Fr3As [P63/mmc]
functional: v2-sregTM
DOS within ~0.2 eV of EF: 0.687 states/eV per atom

(100) HgPb2S3 surface [C2/m], 6.0 Å thick layer
functional: SCAN+rVV10
E_vac − E_CBM: 4.3 eV

TiHf2Se6 [P-31m], two-dimensional structure, 1L
functional: r²SCAN+D3(BJ)
ionization potential (IP): 5.7 eV

AgSc3Mg4 [P4/mmm], substitutional Hf on the Sc site (14-fold site), 1 out of 12
functional: MS-B86bl
DOS within ~0.4 eV of EF: 0.761 states/eV per atom

Sn5Ge3Si6 [P1], neutral Ge-on-Si antisite (next to 1 Ge and 3 Sn), 28-atom cell
functional: DFT-r2SCAN
mean radial displacement of the defect's first coordination shell (positive outward): 0.036 Å
largest host-atom relaxation distance: 0.042 Å

BiSnTi4N2 [P-6m2], substitutional As on the Bi site, 1 out of 4
functional: MACE-MPA-0 (machine-learned potential)
energy of substitution: -1.3 eV

Sc8C3O [R-3m], neutral C interstitial, calculated in a cell of 48 atoms
functional: SOGGA
DOS within ~0.4 eV of EF: 0.671 states/eV per atom

pyrochlore Nb2Ca2O7, substitutional Cr on the Nb site, 1 out of 8
functional: PBE0
remark: doubtful: the run may have ended in a false, metastable or unconverged electronic or spin state
calculated widest band gap in the vicinity of the Fermi level: 1.460 eV
calculated HOMO-LUMO energy gap ΔEHL: 0.000 eV
highest spin moment of any atom: 1.785 Bohr magnetons
experiment: undoped Nb2Ca2O7 (phase not stated): band gap = 4.3 eV (powder)

Ni4Co2AuIn3 [Pm]
functional: MACE-MPA-0 (machine-learned potential)
compression modulus: 93 GPa

SnAl5Sr5 [P-6m2]
functional: rev-vdW-DF2
remark: doubtful
DOS within ~0.4 eV of EF: 0.418 states/eV per atom

(100) Zn3Pd surface [I4/mmm], 5.5 Å thick layer
functional: optB88-vdW
remark: doubtful: it includes the strain energy of another functional's geometry
surface energy γ: 1.3 J m⁻²

(001) Rh2W surface [I4_1/amd], 17.2 Å thick layer
functional: DFT-PBEsol
surface energy γ: 3.5 J m⁻²